{"formula": "NbMoSe3Te", "case": "sheet", "xc": "DFT (PBEsol)", "formation energy from the elements [eV/atom]": -0.7}
{"formula": "MnPtAs", "sg": "#216", "xc": "DFT (PBE)", "formation energy from the elements [eV/atom]": -0.4}
{"formula": "LiBiO2", "sg": "R-3m", "xc": "SevenNet-0 (machine-learned potential)", "formation energy from the elements [eV/atom]": -1.4}
{"formula": "rutile hafnium(IV) oxide", "xc": "DFT (PBEsol)", "formation energy from the elements [eV/atom]": -3.6, "experimental value": "HfO2 (phase not stated): formation enthalpy = -1113.7 kJ/mol, or -3.8476 eV/atom"}
{"formula": "Ni2CoPd", "sg": "#187", "xc": "PW91", "remark": "doubtful: it includes the strain energy of another functional's geometry", "formation energy from the elements [eV/atom]": 0.1}
{"formula": "SnCdSTe", "sg": "Pmn21", "xc": "rev-vdW-DF2", "formation energy from the elements [eV/atom]": -0.3}
{"formula": "Rb3CrBr6", "sg": "#139", "xc": "DFT (PBEsol)", "formation energy from the elements [eV/atom]": -1.4}
{"formula": "1T-lithium titanium disulfide", "xc": "PET-OMat-S (machine-learned potential)", "formation energy from the elements [eV/atom]": -1.4}
{"formula": "ordered Si0.5Ge0.5", "sg": "#194", "xc": "DFT (PBEsol)", "formation energy from the elements [eV/atom]": 0.3}
{"formula": "VFeP2S6", "sg": "C2", "xc": "DFT-LDA", "remark": "doubtful: it includes the strain energy of another functional's geometry", "formation energy from the elements [eV/atom]": -0.4}
{"formula": "BaAl2SnO6", "sg": "#155", "xc": "DFT (PBE)", "remark": "doubtful: it includes the strain energy of another functional's geometry", "formation energy from the elements [eV/atom]": -2.2}
{"formula": "tin(II) oxide", "sg": "#64", "xc": "DFT-LDA", "remark": "doubtful: it includes the strain energy of another functional's geometry", "formation energy from the elements [eV/atom]": -1.4, "experimental value": "SnO (tetragonal, P4/nmm): formation enthalpy = -286 kJ/mol, or -1.48 eV/atom"}
{"formula": "ordered In0.2Al0.8As0.2Sb0.8", "sg": "#160", "xc": "MACE-MPA-0 (machine-learned potential)", "formation energy from the elements [eV/atom]": -0.2}
{"formula": "TiVC2", "sg": "Fd-3m", "xc": "DFT (PBE)", "formation energy from the elements [eV/atom]": -0.7}
{"formula": "ordered ZnS0.8Se0.2", "sg": "#160", "xc": "PET-MAD-S 1.6 (machine-learned potential)", "formation energy from the elements [eV/atom]": -1.0}
{"formula": "AgIn2", "sg": "R3m", "xc": "SevenNet-0 (machine-learned potential)", "formation energy from the elements [eV/atom]": 0.0}
{"formula": "TaPtSi4", "sg": "Amm2", "xc": "RPBE", "remark": "doubtful: it includes the strain energy of another functional's geometry", "formation energy from the elements [eV/atom]": -0.1}
{"formula": "tetradymite-type Sb2SeTe2", "sg": "#166", "xc": "MACE-MPA-0 (machine-learned potential)", "remark": "doubtful: it includes the strain energy of another functional's geometry", "formation energy from the elements [eV/atom]": -0.2}
{"formula": "Hf2ZrSiO8", "sg": "Pmm2", "xc": "MACE-MPA-0 (machine-learned potential)", "formation energy from the elements [eV/atom]": -3.1}
{"formula": "ordered Hg0.5Zn0.5Se", "sg": "#164", "xc": "PBEsol+D3(BJ)", "formation energy from the elements [eV/atom]": -0.2}
{"formula": "MoRuPt4Si6", "sg": "#6", "xc": "AM05", "formation energy from the elements [eV/atom]": -0.7}
{"formula": "ZrTiVN3", "sg": "#164", "case": "P-3m1 configuration, 0% heteroatomic pairs", "xc": "rSCAN", "remark": "doubtful: it includes the strain energy of another functional's geometry", "formation energy from the elements [eV/atom]": -1.7}
{"formula": "Au2GaSb", "sg": "#31", "xc": "DFT (PBEsol)", "formation energy from the elements [eV/atom]": -0.1}
{"formula": "Ag6AlSb", "sg": "Pmm2", "xc": "DFT-LDA", "formation energy from the elements [eV/atom]": 0.0}
{"formula": "ordered CsCl0.5Br0.5", "sg": "#166", "xc": "DFT (PBE)", "formation energy from the elements [eV/atom]": -2.0}
{"formula": "Cs4Br3Cl", "sg": "Im-3m", "xc": "r2SCAN+D4", "formation energy from the elements [eV/atom]": -2.2}
{"formula": "palladium monogermanide", "sg": "#51", "xc": "DFT (PBEsol)", "formation energy from the elements [eV/atom]": -0.1}
{"formula": "Cu7Al2Ga2", "sg": "#187", "xc": "DFT (PBEsol)", "remark": "doubtful: it includes the strain energy of another functional's geometry", "formation energy from the elements [eV/atom]": -0.1}
{"formula": "PtCu2", "sg": "#139", "xc": "MACE-MPA-0 (machine-learned potential)", "remark": "doubtful: it relaxed to a cell whose proportions differ from the given one's by over 8%", "formation energy from the elements [eV/atom]": -0.1}
{"formula": "Ge2SbAsTe5", "sg": "#156", "xc": "DFT-LDA", "remark": "doubtful: it includes the strain energy of another functional's geometry", "formation energy from the elements [eV/atom]": -0.1}
{"formula": "FeCoNi2Si8", "sg": "#8", "xc": "DFT (PBE)", "formation energy from the elements [eV/atom]": -0.4}
{"formula": "Ba2AlVO6", "sg": "Pmm2", "xc": "r2SCAN meta-GGA", "remark": "doubtful: it includes the strain energy of another functional's geometry", "formation energy from the elements [eV/atom]": -3.0}